Relaxed structures from a DFT study of the reaction Ir(acac)3* + O* → Ir(CH3C(O)CC(CH3)O)(acac)2* + OH* on Ir(211) precovered with 5.5 O per nm²

They can include metastable forms and reference structures, such as a clean host or a free molecule. Learned potentials proposed many of the starting structures, and made any amorphous part.

A slab (Ir120O10), relaxed in rev-vdW-DF2 with the first 60 atoms held:
130
Lattice="13.643 0 0 -2.7286 13.3674 0 0 0 30" pbc="T T F"
Ir 6.822 0 6
Ir -0.273 1.337 6
Ir 6.276 2.674 6
Ir -0.819 4.01 6
Ir 5.73 5.347 6
Ir -1.364 6.684 6
Ir 5.184 8.02 6
Ir -1.91 9.357 6
Ir 4.639 10.694 6
Ir -2.456 12.031 6
Ir 2.183 0.446 6.788
Ir 8.732 1.782 6.788
Ir 1.637 3.119 6.788
Ir 8.186 4.456 6.788
Ir 1.091 5.792 6.788
Ir 7.64 7.129 6.788
Ir 0.546 8.466 6.788
Ir 7.094 9.803 6.788
Ir 0 11.139 6.788
Ir 6.549 12.476 6.788
Ir 11.187 0.891 7.575
Ir 4.093 2.228 7.575
Ir 10.642 3.565 7.575
Ir 3.547 4.901 7.575
Ir 10.096 6.238 7.575
Ir 3.002 7.575 7.575
Ir 9.55 8.912 7.575
Ir 2.456 10.248 7.575
Ir 9.004 11.585 7.575
Ir 1.91 12.922 7.575
Ir 0 0 8.363
Ir 6.549 1.337 8.363
Ir -0.546 2.674 8.363
Ir 6.003 4.01 8.363
Ir -1.091 5.347 8.363
Ir 5.457 6.684 8.363
Ir -1.637 8.02 8.363
Ir 4.912 9.357 8.363
Ir -2.183 10.694 8.363
Ir 4.366 12.031 8.363
Ir 9.004 0.446 9.151
Ir 1.91 1.782 9.151
Ir 8.459 3.119 9.151
Ir 1.364 4.456 9.151
Ir 7.913 5.792 9.151
Ir 0.819 7.129 9.151
Ir 7.367 8.466 9.151
Ir 0.273 9.803 9.151
Ir 6.822 11.139 9.151
Ir -0.273 12.476 9.151
Ir 4.366 0.891 9.938
Ir 10.914 2.228 9.938
Ir 3.82 3.565 9.938
Ir 10.369 4.901 9.938
Ir 3.274 6.238 9.938
Ir 9.823 7.575 9.938
Ir 2.729 8.912 9.938
Ir 9.277 10.248 9.938
Ir 2.183 11.585 9.938
Ir 8.732 12.922 9.938
Ir 13.338 1.334 10.713
Ir 6.249 2.671 10.738
Ir 12.793 4.001 10.713
Ir 5.712 5.338 10.731
Ir 12.248 6.675 10.704
Ir 5.168 8.032 10.715
Ir 11.701 9.353 10.706
Ir 4.623 10.682 10.725
Ir 11.163 12.027 10.707
Ir 4.08 13.36 10.692
Ir 7.097 9.809 11.432
Ir 2.131 0.45 11.491
Ir 8.706 1.774 11.459
Ir 1.609 3.119 11.465
Ir 8.16 4.437 11.493
Ir 1.049 5.783 11.509
Ir 7.614 7.127 11.476
Ir 0.499 8.452 11.47
Ir -0.04 11.118 11.486
Ir 6.529 12.475 11.493
Ir 11.182 0.887 12.285
Ir 4.089 2.222 12.258
Ir 10.633 3.565 12.282
Ir 3.548 4.91 12.26
Ir 10.104 6.231 12.287
Ir 3.019 7.584 12.255
Ir 9.532 8.909 12.294
Ir 2.476 10.251 12.255
Ir 8.988 11.586 12.301
Ir 1.923 12.914 12.252
Ir 6.527 1.322 13.09
Ir 13.062 2.66 13.085
Ir 12.545 5.361 13.082
Ir 5.46 6.666 13.112
Ir 11.963 8.019 13.069
Ir 11.455 10.685 13.097
Ir 4.363 12.061 13.124
Ir 10.908 13.361 13.086
Ir 6.086 4.013 13.168
Ir 4.875 9.34 13.22
Ir 1.879 1.759 13.834
Ir 8.47 3.11 13.84
Ir 1.322 4.48 13.849
Ir 7.95 5.813 13.774
Ir 7.355 8.445 13.808
Ir 0.213 9.814 13.844
Ir 6.795 11.166 13.809
Ir -0.301 12.463 13.779
Ir 8.967 0.4 13.851
Ir 0.76 7.08 13.859
Ir 4.304 0.795 14.513
Ir 3.23 6.27 14.517
Ir 2.62 8.898 14.5
Ir 2.113 11.61 14.505
Ir 11.054 2.253 14.659
Ir 3.706 3.534 14.658
Ir 10.418 4.92 14.663
Ir 9.839 7.598 14.664
Ir 9.356 10.266 14.664
Ir 8.781 12.9 14.666
O 6.073 9.598 14.911
O 5.487 3.867 15.071
O 8.893 1.792 15.286
O 1.87 3.169 15.346
O 0.768 8.514 15.338
O 11.693 0.943 15.945
O 11.104 3.706 15.963
O 10.407 6.324 15.994
O 9.833 8.965 16.016
O 9.295 11.63 16.03
